First-principles data

Calculations on Co2Pd3Be4 (space group I4/mmm) with DFT-r2SCAN (remark: the magnetic order is undecided) yield a total magnetic moment per atom of 0.37 Bohr magnetons per atom.
With r²SCAN+rVV10, we obtain for monoclinic InKSe₂ (space group C2/c) a total magnetic moment per atom of 0.00 Bohr magnetons per atom.
Calculations on cubic Ga₃MnAc (space group Pm-3m) with SCAN yield a total magnetic moment per atom of 0.00 Bohr magnetons per atom.
With DFT-r2SCAN, we obtain for rock-salt ThC (space group Fm-3m) a total magnetic moment per atom of 0.00 Bohr magnetons per atom.
With DFT-r2SCAN, we obtain for triclinic Ga₅Si (space group P-1) a total magnetic moment per atom of 0.00 Bohr magnetons per atom.
Calculations on orthorhombic NbZr₂SrN₅ (space group Pbca) with DFT-r2SCAN yield a total magnetic moment per atom of 0.00 Bohr magnetons per atom.
With r²SCAN+rVV10, we obtain for monoclinic GeSiN₂S (space group C2) a total magnetic moment per atom of 0.00 Bohr magnetons per atom.
Calculations on orthorhombic Al₂Fe₂ZnCu₂Te₈ (space group Cmm2) with r²SCAN+rVV10 yield a total magnetic moment per atom of 0.00 Bohr magnetons per atom.